DFT results

1. ordered InP0.5As0.5 (R3m, #160), -3% (0001) biaxial strain: PBEsol energy relative to the unstrained cell 20.07 meV/atom, mean in-plane stress, positive in tension -4.119 GPa
2. tetragonal Si2W, (100) plane strained biaxially by -1.5%, remaining dimensions unchanged: MACE-MPA-0 (machine-learned potential) energy relative to the unstrained cell 15.19 meV/atom, mean in-plane stress, positive in tension -12.40 GPa
3. ordered Zr0.25Hf0.75O2 (C222, #21), +2% (010) biaxial strain: PET-OMat-S+D3(BJ) (machine-learned potential) energy relative to the unstrained cell 10.21 meV/atom, mean in-plane stress, positive in tension 5.783 GPa
4. Ca3Zn6As3BiP2 (P31m), -0.8% uniaxial strain along [11-20]: PBE energy relative to the unstrained cell 0.500 meV/atom, uniaxial stress, positive in tension -0.827 GPa
5. GeSb2SeTe3 (R3m), -0.75% uniaxial strain along [11-20]: rev-vdW-DF2 energy relative to the unstrained cell 0.300 meV/atom, uniaxial stress, positive in tension -0.413 GPa
6. W2MoS3Se3, sheet, +1% biaxial strain in its plane: PBE energy relative to the unstrained cell 2.604 meV/atom, mean in-plane stress, positive in tension 1.479 N/m
7. Ge9Si7 (P3m1), +1.5% biaxial strain in the (10-10) plane, other dimensions held: Tersoff (force field) energy relative to the unstrained cell 6.003 meV/atom, mean in-plane stress, positive in tension 2.912 GPa
8. AuPdSn8 (C222, #21), +1.5% (100) biaxial strain: PET-OMAD-S (machine-learned potential) energy relative to the unstrained cell 3.113 meV/atom, mean in-plane stress, positive in tension 1.312 GPa
9. gamma-BrCu, +3% (001) biaxial strain: rev-vdW-DF2 energy relative to the unstrained cell 3.395 meV/atom, mean in-plane stress, positive in tension 0.792 GPa
10. GaIn5P6 (P-4m2, #115), uniaxial strain ∥ [001]: +2%, transverse dimensions constant: PBEsol energy relative to the unstrained cell 2.636 meV/atom, uniaxial stress, positive in tension 1.941 GPa
11. Al2In3N6Sc (P3m1, #156), ε_[0001] = +4.5%, uniaxial: PBEsol energy relative to the unstrained cell 18.15 meV/atom, uniaxial stress, positive in tension 9.992 GPa
12. GeSi5 (Imm2), +3% uniaxial strain along [001]: CHGNet 0.3.0 (machine-learned potential) energy relative to the unstrained cell 2.731 meV/atom, uniaxial stress, positive in tension 1.387 GPa
13. Co2RhRu (C2/m, #12), (100) plane strained biaxially by +2%, remaining dimensions unchanged: PBE (remark: doubtful) energy relative to the unstrained cell 15.87 meV/atom
14. GaLu2O6Sc (P-6m2, #187), ε_[1-100] = +1.5%, uniaxial: PET-MAD-S 1.6 (machine-learned potential) energy relative to the unstrained cell 1.598 meV/atom, uniaxial stress, positive in tension 2.734 GPa
15. SnSi2Ge3 (P3m1), +1% uniaxial strain along [0001], other dimensions held: r2SCAN energy relative to the unstrained cell 1.171 meV/atom, uniaxial stress, positive in tension 1.576 GPa
16. Cs2HgS2 (Pbam, #55), (010) plane strained biaxially by +2.4%, remaining dimensions unchanged: PBEsol energy relative to the unstrained cell 4.024 meV/atom, mean in-plane stress, positive in tension 0.742 GPa